Task: estimate the the study of a defect in HSE06 (in r2SCAN's lattice, along one configuration coordinate) result for Ni on Zn's site in wurtzite ZnO in P63mc.
Answer: width of the defect's emission band at half its height, at 300 K, by HSE06 0.68 eV and defect's Huang-Rhys factor, by HSE06 13.6